Calculated properties

## orthorhombic YCr (space group Pbcm)
r²SCAN results
magnetic moment: 0.06 μB per atom

## rhombohedral LiLa$_3$Rh$_8$ (space group R3m)
r²SCAN results
magnetic moment: 0.00 μB per atom

## tetragonal YTa$_3$V$_2$Fe$_{12}$ (space group I-4m2)
r²SCAN results
magnetic moment: 1.15 μB per atom

## orthorhombic BaWF$_8$ (space group Pmmn)
r²SCAN results
magnetic moment: 0.00 μB per atom

## monoclinic YCoHfN$_3$ (space group C2/m)
r2SCANh results
magnetic moment: 0.00 μB per atom

## YMgIr (space group Pnma)
r²SCAN results
magnetic moment: 0.00 μB per atom

## trigonal Cu$_3$ScTi$_3$O$_9$ (space group P3)
r²SCAN results
magnetic moment: 0.00 μB per atom

## AlIrO3 (space group Pc)
r²SCAN results
remark: the magnetic order is undecided
magnetic moment: 0.02 μB per atom

## monoclinic Ba$_4$CoS$_5$ (space group P2$_1$/m)
HSE results
magnetic moment: 0.00 μB per atom

## Ga3AlO6 (space group C2/c)
r²SCAN results
magnetic moment: 0.00 μB per atom

## monoclinic GaSi$_3$ (space group C2/m)
r²SCAN results
magnetic moment: 0.00 μB per atom

## tetragonal Zn$_4$BeO$_5$ (space group I-4)
r²SCAN results
magnetic moment: 0.00 μB per atom

## 2H-MoS$_2$ (space group P6$_3$/mmc)
r2SCAN+rVV10 results
magnetic moment: 0.00 μB per atom

## monoclinic BiGa$_2$O$_5$ (space group C2/c)
r2SCAN+rVV10 results
magnetic moment: 0.00 μB per atom

## orthorhombic Ti$_5$As$_2$ (space group Pnma)
r2SCAN+rVV10 results
remark: the magnetic order is undecided
magnetic moment: 0.14 μB per atom

## monoclinic NiPdF$_4$ (space group P2/c)
r2SCAN+U results
magnetic moment: 0.00 μB per atom

## MnAl2VTeSe4 (space group Pm)
r²SCAN results
magnetic moment: 0.00 μB per atom

## monoclinic Hf$_3$MoN$_6$ (space group P2$_1$/m)
r²SCAN results
magnetic moment: 0.00 μB per atom

## Mg2Sc2Se5 (space group C2/m)
r2SCAN+rVV10 results
magnetic moment: 0.00 μB per atom

## hexagonal ScGaN$_2$ (space group P6$_3$mc)
r²SCAN results
magnetic moment: 0.00 μB per atom

## orthorhombic Y$_2$GaP$_3$ (space group Imm2)
r2SCAN+rVV10 results
remark: the magnetic order is undecided
magnetic moment: 0.01 μB per atom

## orthorhombic La$_3$RuPb (space group Pnma)
r²SCAN results
magnetic moment: 0.00 μB per atom

## AuIrO4 (space group P21/c)
r²SCAN results
magnetic moment: 0.00 μB per atom

## triclinic BiCu$_3$O$_4$ (space group P-1)
r2SCAN+rVV10 results
magnetic moment: 0.06 μB per atom

## tetragonal Co$_9$Al (space group P4/m)
r²SCAN results
magnetic moment: 1.66 μB per atom

## trigonal SrCr$_3$Ga$_5$ (space group P3m1)
r²SCAN results
magnetic moment: 0.00 μB per atom

## cubic VCo$_8$Al$_7$ (space group Pm-3m)
r²SCAN results
magnetic moment: 0.00 μB per atom

## orthorhombic V$_2$O$_5$ (space group Pnma)
r2SCAN+rVV10 results
magnetic moment: 0.00 μB per atom

## MnPt2AsF3 (space group Imma)
r2SCAN+rVV10 results
magnetic moment: 0.00 μB per atom

## orthorhombic Y$_3$MnO$_6$ (space group Ibca)
r2SCAN+U results
remark: the magnetic order is undecided
magnetic moment: 0.20 μB per atom

## Th3Sb3As (space group R3c)
r2SCAN+rVV10 results
magnetic moment: 0.00 μB per atom

## cubic TaMoFe$_4$ (space group F-43m)
r²SCAN results
magnetic moment: 1.62 μB per atom